Calculated properties

InGaZnO4 in a low-density amorphous state at 5.53 g/cm³, O atom (bonded to 2 Ga and 1 Zn; 2.00 Å from the defect) at interstitial H (charge +1; as a hydroxyl; nearest metals Zn at 2.3 Å, Zn at 2.4 Å, In at 2.5 Å, Ga at 2.7 Å and Ga at 3.4 Å)
functional: LAK on r2SCAN geometries
remark: such values missed their lab check; a learned potential made the glass
quadrupole coupling C_Q of ¹⁷O: 3.60 MHz